DFT results

| Compound | Case | Theory | Remark | Gibbs energy barrier at 25 °C (largest rise from the reactants or any minimum reached first) [kJ/mol] | Log10 of the Eyring rate per bond in s⁻¹ (25 °C, 1 mol/L of etchant) | Log10 of the second-order Eyring rate constant per bond in L mol⁻¹ s⁻¹ (25 °C, dilute limit) |
|---|---|---|---|---|---|---|
| aqueous cleavage of the Si-Ge bond of Si(OH)2-Ge on an edge of a ten-atom cage cut from silicon and capped with H, as on a (100) face, with Si elsewhere (a cluster model of SiGe) by HF | with 3 extra explicit water molecules and 1 M etchant, via an associative route | ωB97M-V/SMD//B3LYP-D4 | this method missed its lab check; ωB97M-V's barriers for Ge and SiGe are far above those from measured etch rates | 52.4 | 3.6 | 3.6 |